DFT results

- K2TeO3 (potassium tellurite) [P-3, trigonal]: r²SCAN Pugh's ratio B/G 1.83, longitudinal wave speed c_L 3.68 km/s, shear-wave speed c_s 2.07 km/s, mean sound velocity v_m 2.30 km/s, θ_Debye 252 K, amorphous limit of the lattice thermal conductivity 0.59 W/m·K
- V3Rh3Pd2 intermetallic [Pmmm, orthorhombic]: r²SCAN formation energy per atom -0.32 eV/atom
- MoP3O9 (molybdenum(III) metaphosphate) [Cc, monoclinic]: r²SCAN+U elastic stiffness C46 9.4 GPa
- C22H34Cu2I2O4S4 [C2/m, monoclinic]: r²SCAN+rVV10 cell volume per atom 10.0 A^3/atom
- ErTmO2Se [P2_1/m, monoclinic]: HSE06 (remark: 4f levels left out) theoretical min. direct gap 3.83 eV
- Zr2Ti3Rh intermetallic [R-3m, rhombohedral]: r²SCAN modulus of rigidity 51.2 GPa, Young's modulus (Y) 136 GPa, transverse contraction ratio 0.33, crystal density 6.48 g/cm3, K 131 GPa, elastic anisotropy (universal index) 0.38
- Hf3Co2NiGa3 [P-62m]: r²SCAN mean Bader effective charge Q_B of Hf 1.53 e, mean Bader effective charge Q_B of Co -1.30 e, mean Bader effective charge Q_B of Ni -0.91 e, mean Bader effective charge Q_B of Ga -0.36 e
- TiNb2Zn6 intermetallic [P6/mmm, hexagonal]: r²SCAN K 137 GPa